amorphous ternary oxide containing gallium and zinc in a mole ratio of 1 to 2, Ga atom (with a share of the trapped electrons; neighbours O at 1.90, 1.90, 2.08 and 2.12 Å; nearest metal Zn at 2.85 Å; 1.8 Å from the defect) at an O vacancy (charge 0; the missing O was bonded to 1 Ga and 3 Zn; nearest metals Zn at 1.6 Å, Zn at 1.7 Å, Ga at 1.8 Å, Zn at 2.3 Å and Zn at 3.5 Å) by HSE06 ΔSCF on r2SCAN geometries (remark: not checked against measurements; a learned potential made the glass) → ΔBE(Ga 2p) relative to the Ga mean in the defect-free film 0.05 eV
argutite (GeO2), complex of a F-on-O substitution and a Ga-on-Ge substitution, charge 0, atom: Ga with 5 O at 1.87 to 1.94 Å and 1 F at 2.07 Å, part of the defect by HSE06 ΔSCF on r2SCAN geometries (remark: such values missed their lab check, which had only other elements) → ΔEB(Ga 2p) relative to Ga_Ge (q = -1) 0.76 eV
amorphous InGaZnO_x (In/Ga/Zn molar ratio 1/4/1), Ga atom (neighbours O at 1.86, 1.87 and 1.88 Å; H at 1.58 Å; nearest metal Ga at 3.03 Å; 1.58 Å from the defect) at an O vacancy holding one H (charge -1; as H on metal; the missing O was bonded to 1 In and 2 Ga; nearest metals Ga at 1.8 Å, Ga at 2.0 Å, In at 2.5 Å, Zn at 3.3 Å and Ga at 3.4 Å) by HSE06 ΔSCF on r2SCAN geometries (remark: not checked against measurements; a learned potential made the glass; it may ionize in a larger cell; metals trap two of the electrons, and in HSE06 such forms are almost never as stable as charge +1; without the cell's charged background, about 0.2 eV higher per unit of positive charge) → ΔBE(Ga 2p) relative to the Ga mean in the defect-free film 0.14 eV
amorphous InGaZnO_x (In/Ga/Zn molar ratio 1/3/2), Ga atom (neighbours O at 1.83, 1.85, 1.86 and 1.87 Å; nearest metal Ga at 2.81 Å; 2.18 Å from the defect) at an O vacancy (charge +2; the missing O was bonded to 2 Ga and 1 Zn; nearest metals Ga at 2.0 Å, Zn at 2.2 Å, Ga at 2.2 Å, Ga at 2.9 Å and Ga at 2.9 Å) by LAK ΔSCF on r2SCAN geometries (remark: not checked against measurements; a learned potential made the glass; without the cell's charged background, about 0.2 eV higher per unit of positive charge) → ΔBE(Ga 2p) relative to the Ga mean in the defect-free film 0.38 eV
amorphous ternary oxide containing indium and gallium in a mole ratio of 1 to 5, Ga atom (with a share of the trapped electrons; neighbours O at 1.87, 1.91 and 1.94 Å; nearest metal Ga at 2.47 Å; 1.45 Å from the defect) at an O vacancy (charge 0; the missing O was bonded to 3 Ga; nearest metals Ga at 1.4 Å, Ga at 1.7 Å, Ga at 2.1 Å, Ga at 3.1 Å and Ga at 3.6 Å) by LAK ΔSCF on r2SCAN geometries (remark: not checked against measurements; a learned potential made the glass) → ΔBE(Ga 2p) relative to the Ga mean in the defect-free film -0.06 eV
Ga2O3 in the amorphous phase, Ga atom (neighbours O at 1.93, 1.96, 1.96, 2.01 and 2.23 Å; H at 1.64 Å; nearest metal Ga at 2.90 Å; 1.64 Å from the defect) at interstitial H (charge -1; as H on metal; nearest metals Ga at 1.6 Å, Ga at 2.0 Å, Ga at 2.7 Å, Ga at 2.9 Å and Ga at 2.9 Å) by HSE06 ΔSCF on r2SCAN geometries (remark: not checked against measurements; a learned potential made the glass; usually not the lowest form at this charge; without the cell's charged background, about 0.2 eV higher per unit of positive charge) → ΔBE(Ga 2p) relative to the Ga mean in the defect-free film -0.61 eV
amorphous InGaZnO4 quenched at 3 K/ps, Ga atom (neighbours O at 1.81, 1.84, 1.86 and 1.88 Å; nearest metal Zn at 2.95 Å), defect-free, quenched sample 6 by r2SCAN ΔSCF (remark: not checked against measurements; a learned potential made the glass) → ΔBE(Ga 2p) relative to the Ga mean in the defect-free film 0.07 eV
amorphous InGaZnO_x (In/Ga/Zn molar ratio 2/3/1), Ga atom (neighbours O at 1.85, 1.93, 1.96, 1.98 and 2.12 Å; nearest metal Ga at 3.09 Å), defect-free, quenched sample 8 by LAK ΔSCF on r2SCAN geometries (remark: not checked against measurements; a learned potential made the glass) → ΔBE(Ga 2p) relative to the Ga mean in the defect-free film 0.25 eV
SiO2 on GaN(1-100), Ga atom (bonded to 1 H at 1.54 Å and 3 N at 1.97 to 2.01 Å; bonded to the added H; 0.7 Å into the GaN from the interface) at an N vacancy with added 2 H (charge 0; spin moment 1 μB; 0.3 Å into the amorphous SiO2 from the interface) in a stack by PBEsol ΔSCF on HSE06 geometries (remark: atoms' shifts narrowly missed their lab check; one small model of the interface; the mean of any spin-split line; atoms move off their sites; a lower structure may be missing) → Ga 2p core-level shift relative to the same atom in the defect-free structure -0.34 eV
amorphous ternary oxide containing gallium and zinc in a mole ratio of 5 to 1, Ga atom (with a share of the trapped electrons; neighbours O at 1.87, 1.88 and 1.91 Å; nearest metal Ga at 2.43 Å; 2.99 Å from the defect) at interstitial H (charge -1; as a hydroxyl; nearest metals Ga at 2.4 Å, Ga at 2.5 Å, Ga at 2.8 Å, Ga at 3.0 Å and Ga at 3.2 Å) by r2SCAN ΔSCF (remark: not checked against measurements; a learned potential made the glass; metals trap two of the electrons; includes a lasting rearrangement of the glass; without the cell's charged background, about 0.2 eV higher per unit of positive charge) → ΔBE(Ga 2p) relative to the Ga mean in the defect-free film -1.10 eV
amorphous InGaZnO_x (In/Ga/Zn molar ratio 3/2/1), Ga atom (neighbours O at 1.80, 1.88 and 2.01 Å; H at 1.57 Å; nearest metal In at 3.18 Å; 1.57 Å from the defect) at an O vacancy holding one H (charge -1; as H on metal; the missing O was bonded to 1 In, 1 Ga and 2 Zn; nearest metals Ga at 1.8 Å, Zn at 2.1 Å, In at 2.4 Å, Zn at 2.7 Å and Ga at 3.2 Å) by r2SCAN ΔSCF (remark: not checked against measurements; a learned potential made the glass; it may ionize in a larger cell; metals trap two of the electrons, and in HSE06 such forms are almost never as stable as charge +1; without the cell's charged background, about 0.2 eV higher per unit of positive charge) → ΔBE(Ga 2p) relative to the Ga mean in the defect-free film 0.30 eV
zinc-blende GaAs, Se-on-As substitution, charge +1, atom: Ga with 3 As at 2.43 Å and 1 Se at 2.56 Å, 2.6 Å from the defect by r2SCAN ΔSCF (remark: such values missed their lab check, which had only other elements; one k-point can split like atoms by about 0.3 eV) → Ga 2p core-level shift relative to the perfect crystal 0.57 eV, initial-state component of the gallium 2p XPS chemical shift, referenced to the defect-free host 0.52 eV, core-hole screening component of the gallium 2p XPS chemical shift vs. the defect-free crystal 0.05 eV
wurtzite GaN, complex of a Be-on-Ga substitution and a P-on-N substitution, charge -1, atom: Ga with 3 N at 1.94 to 1.95 Å and 1 P at 2.20 Å, 2.2 Å from the defect by PBEsol ΔSCF on r2SCAN geometries (remark: such values missed their lab check, which had only other elements) → Ga 2p core-level shift relative to the perfect crystal -0.60 eV
amorphous ternary oxide containing gallium and zinc in a mole ratio of 2 to 1, nearest metal to an H on metal at an O vacancy holding one H (charge -1; with two electrons trapped on metals) by HSE06 ΔSCF on r2SCAN geometries (remark: not checked against measurements; a learned potential made the glass; without the cell's charged background, about 0.2 eV higher per unit of positive charge; some sites may ionize in a larger cell; some sites include a lasting rearrangement of the glass) → Ga 2p core-level shift (CLS) averaged over 20 Ga sites and referenced to the mean Ga binding energy in the defect-free film -0.23 eV, minimum Ga 2p core-level binding-energy shift over 20 Ga sites (relative to the Ga mean in the defect-free film) -0.89 eV, Ga 2p core-level binding energy shift relative to the Ga average in the defect-free film (maximum over 20 sites where the atom is Ga) 0.51 eV, average Ga 2p BE shift for the 11 sites with 3 O and 1 H nearest neighbors (vs. the Ga mean in the defect-free film) -0.20 eV, average Ga 2p BE shift for the 9 sites with 4 O and 1 H nearest neighbors (vs. the Ga mean in the defect-free film) -0.27 eV
amorphous InGaZnO_x (In/Ga/Zn molar ratio 5/1/3), Ga atom (neighbours O at 1.79, 1.83, 1.83 and 1.87 Å; nearest metal Zn at 3.07 Å), defect-free, quenched sample 5 by HSE06 ΔSCF on r2SCAN geometries (remark: not checked against measurements; a learned potential made the glass) → ΔBE(Ga 2p) relative to the Ga mean in the defect-free film -0.41 eV
amorphous ternary oxide containing indium and gallium in a mole ratio of 1 to 1, Ga atom (with a share of the trapped electrons; neighbours O at 1.89, 1.92 and 1.94 Å; nearest metal In at 2.60 Å; 1.66 Å from the defect) at an O vacancy with one H 2.1 Å away (charge -1; as H on metal; the missing O was bonded to 3 Ga; the metals nearest to the vacant site are Ga at 1.7 Å, In at 1.7 Å, Ga at 2.7 Å, Ga at 3.3 Å and Ga at 3.4 Å) by LAK ΔSCF on r2SCAN geometries (remark: not checked against measurements; a learned potential made the glass; metals trap two of the electrons, and in HSE06 such forms are almost never as stable as charge +1; includes a lasting rearrangement of the glass; without the cell's charged background, about 0.2 eV higher per unit of positive charge) → ΔBE(Ga 2p) relative to the Ga mean in the defect-free film -0.11 eV